DFT results

PBEsol on r2SCAN+rVV10 geometries run on unsupported w-ZnO(10-10) film (P6_3mc, 6 cation layers), p(2×1), clean surfaces, 1 Be on Zn sites per 34 Å², dopants one cation layer below the surface (remark: the same calculation in r2SCAN+rVV10 missed its lab check) finished: segregation energy of Be from the film's middle, negative if favorable = -0.039 eV per Be